Computed values

We ran the learned potential PET-OMATPES, at its own relaxed structure and not DFT's on triclinic U7CuSr6Ba14O42 [P-1, No. 2] and found that its volume in a learned potential, at its own relaxed structure is 17.07 Å³ per atom, its formation energy in a learned potential, at its own relaxed structures is -3.289 eV per atom and its energy above rivals in a learned potential, at its own relaxed structures is 17 meV per atom.
When rhombohedral Zn2Be3Rh [R-3m, No. 166] is calculated with the learned potential PET-MAD, at its own relaxed structure and not DFT's, the volume in a learned potential, at its own relaxed structure is 11.01 Å³ per atom, the formation energy in a learned potential, at its own relaxed structures is -0.258 eV per atom and the energy above rivals in a learned potential, at its own relaxed structures is 115 meV per atom.